orthorhombic RuTi$_{3}$ (Immm) | PBEsol+DMFT | largest lasting magnetic moment of any d shell in the paramagnetic regime: 0.154 μ_B | largest instantaneous d-shell moment m$_{inst}$: 1.646 μ_B | mass enhancement m*/m: 1.189
SrMn2H6 (P6/mmm) | PBEsol+DMFT | largest lasting magnetic moment of any d shell in the paramagnetic regime: 3.297 μ_B | largest instantaneous d-shell moment m$_{inst}$: 3.513 μ_B
CaPdNiP2 (I-4m2) | PBEsol+DMFT | largest lasting magnetic moment of any d shell in the paramagnetic regime: 0.087 μ_B | largest instantaneous d-shell moment m$_{inst}$: 0.972 μ_B | mass enhancement m*/m: 1.230
NaLi2MoF6 (R-3), -1.5% uniaxial strain along [0001] | PBEsol+DMFT | largest lasting magnetic moment of any d shell in the paramagnetic regime: 2.875 μ_B | largest instantaneous d-shell moment m$_{inst}$: 2.967 μ_B
TaMoCN (Pmn21) | PBEsol+DMFT | largest lasting magnetic moment of any d shell in the paramagnetic regime: 0.000 μ_B | largest instantaneous d-shell moment m$_{inst}$: 1.694 μ_B | mass enhancement m*/m: 1.031
tetragonal CoRhCaP$_{2}$ (I$\bar{4}$m2), shear strain of +3% between the [110] and [001] directions | PBEsol+DMFT | largest lasting magnetic moment of any d shell in the paramagnetic regime: 0.459 μ_B | largest instantaneous d-shell moment m$_{inst}$: 1.428 μ_B | mass enhancement m*/m: 1.598
rhombohedral Ti$_{2}$Ge$_{5}$C$_{7}$ (R3m) | PBEsol+DMFT | largest lasting magnetic moment of any d shell in the paramagnetic regime: 0.031 μ_B | largest instantaneous d-shell moment m$_{inst}$: 1.456 μ_B
γ′-PdFe$_{3}$N | PBEsol+DMFT | largest lasting magnetic moment of any d shell in the paramagnetic regime: 2.198 μ_B | largest instantaneous d-shell moment m$_{inst}$: 2.580 μ_B
cubic PbRhNb (F$\bar{4}$3m) | PBEsol+DMFT | largest lasting magnetic moment of any d shell in the paramagnetic regime: 0.000 μ_B | largest instantaneous d-shell moment m$_{inst}$: 1.748 μ_B
2H delafossite AlCuO$_{2}$, under uniaxial strain of -4.5% in the [1$\bar{1}$00] direction | PBEsol+DMFT | largest lasting magnetic moment of any d shell in the paramagnetic regime: 0.000 μ_B | largest instantaneous d-shell moment m$_{inst}$: 0.365 μ_B
cubic Ni$_{4}$MnEr (F$\bar{4}$3m) | PBEsol+DMFT | largest lasting magnetic moment of any d shell in the paramagnetic regime: 3.813 μ_B | largest instantaneous d-shell moment m$_{inst}$: 3.915 μ_B
cubic FeSi (Pm$\bar{3}$m), (110) in-plane biaxial strain of +2% | PBEsol+DMFT | largest lasting magnetic moment of any d shell in the paramagnetic regime: 0.136 μ_B | largest instantaneous d-shell moment m$_{inst}$: 1.565 μ_B | mass enhancement m*/m: 1.324
monoclinic CrTiLi$_{2}$S$_{4}$ (P2/m) | PBEsol+DMFT | largest lasting magnetic moment of any d shell in the paramagnetic regime: 3.250 μ_B | largest instantaneous d-shell moment m$_{inst}$: 3.457 μ_B
Hf3TiN4Br4 (Pm) | PBEsol+DMFT | largest lasting magnetic moment of any d shell in the paramagnetic regime: 0.023 μ_B | largest instantaneous d-shell moment m$_{inst}$: 1.301 μ_B
V2Pt3Pd (Pmm2) | PBEsol+DMFT | largest lasting magnetic moment of any d shell in the paramagnetic regime: 0.385 μ_B | largest instantaneous d-shell moment m$_{inst}$: 1.958 μ_B | mass enhancement m*/m: 1.302
cubic Mo$_{2}$MgO$_{4}$ (Fd$\bar{3}$m), at 9 GPa | PBEsol+DMFT | largest lasting magnetic moment of any d shell in the paramagnetic regime: 0.322 μ_B | largest instantaneous d-shell moment m$_{inst}$: 1.734 μ_B | mass enhancement m*/m: 1.403
Tl3NbSe4 (I-43m) | PBEsol+DMFT | largest lasting magnetic moment of any d shell in the paramagnetic regime: 0.000 μ_B | largest instantaneous d-shell moment m$_{inst}$: 1.677 μ_B
TiSiC2 (P-4m2) | PBEsol+DMFT | largest lasting magnetic moment of any d shell in the paramagnetic regime: 0.032 μ_B | largest instantaneous d-shell moment m$_{inst}$: 1.441 μ_B
Y3TiO (Pm-3m) | PBEsol+DMFT | largest lasting magnetic moment of any d shell in the paramagnetic regime: 1.002 μ_B | largest instantaneous d-shell moment m$_{inst}$: 1.881 μ_B | mass enhancement m*/m: 1.487
orthorhombic Co$_{2}$BaSb$_{2}$ (Fmmm) | PBEsol+DMFT | largest lasting magnetic moment of any d shell in the paramagnetic regime: 0.523 μ_B | largest instantaneous d-shell moment m$_{inst}$: 1.452 μ_B | mass enhancement m*/m: 1.832
cubic Laves phase Co$_{2}$Ti, (110) in-plane biaxial strain of +1% | PBEsol+DMFT | largest lasting magnetic moment of any d shell in the paramagnetic regime: 0.251 μ_B | largest instantaneous d-shell moment m$_{inst}$: 1.635 μ_B | mass enhancement m*/m: 1.422
trigonal HfFeSb$_{2}$ (P$\bar{3}$m1) | PBEsol+DMFT | largest lasting magnetic moment of any d shell in the paramagnetic regime: 0.345 μ_B | largest instantaneous d-shell moment m$_{inst}$: 1.688 μ_B | mass enhancement m*/m: 1.344
Rh2Cu3 (I4/mmm), at 4 GPa | PBEsol+DMFT | largest lasting magnetic moment of any d shell in the paramagnetic regime: 0.255 μ_B | largest instantaneous d-shell moment m$_{inst}$: 1.224 μ_B | mass enhancement m*/m: 1.294
hexagonal TiSe (P6$_{3}$/mmc) | PBEsol+DMFT | largest lasting magnetic moment of any d shell in the paramagnetic regime: 0.187 μ_B | largest instantaneous d-shell moment m$_{inst}$: 1.651 μ_B | mass enhancement m*/m: 1.290